Computed values

compound	symmetry	system	theory	remark	result	observed
In₅GaP₄As₂	No. 156	-	PET-MAD-S 1.6 (machine-learned potential)	-	heat of formation -0.37 eV atom⁻¹	-
PbAs₂Te₄	No. 166	-	optB88-vdW	-	heat of formation -0.11 eV atom⁻¹	-
Hg2Zn3S3Se2	R3m	-	r2SCAN	-	effective mass of electrons 0.07 m_0	-
TiNbSi₄	No. 22	-	rev-vdW-DF2	-	volume per atom 14.5 Å3/atom	-
Sn₂ZrS₃Te₃	No. 156	-	rVV10	-	heat of formation -0.57 eV atom⁻¹	-
CdAsP	No. 24	-	PBEsol	-	highest Γ-point phonon frequency of the simulation cell 363.9 cm-1; ΔE_mix vs. I4122 CdAs₂ and I4122 CdP₂ 21.95 meV/atom	-
Cd₃ZnS₃Te	No. 6	-	PBEsol	-	heat of formation -0.59 eV atom⁻¹	-
HfNbMn₂	No. 123	-	r2SCAN+rVV10	-	heat of formation -0.04 eV atom⁻¹	-
SrPt3Al2	P6/mmm	-	PET-MAD-S 1.6 (machine-learned potential)	-	heat of formation -1.11 eV atom⁻¹	-
TiPt₂S₂Se₄	No. 156	-1% biaxial strain in the (0001) plane	LDA	-	density of states N(E) averaged over approximately EF ± 0.2 eV 0.277 states/eV per atom; strain-induced change in total energy 2.043 meV/atom; mean in-plane stress σ∥ (positive = tensile) -1.773 GPa	-
GaAl₄P₅	No. 44	-	LDA	-	computed min. direct gap 1.498 eV	-
HfPtZn2	Fm-3m	-	r2SCAN	-	volume per atom 15.3 Å3/atom	-
CdBr₂ (cadmium(II) bromide)	No. 225	-	M06-SX	-	computed min. direct gap 2.598 eV	CdBr2 (R-3m): band gap = 4.47 eV
wolframite-type scandium niobate	-	-	r2SCAN	without LO-TO splitting	ω_max(Γ) 821 cm-1	-
Rb₃TaTe₂Po₂	No. 42	-	WC	-	volume per atom 42.4 Å3/atom	-
RhB (rhodium monoboride)	No. 187	-	WC	-	computed energy gap 0.00 eV	-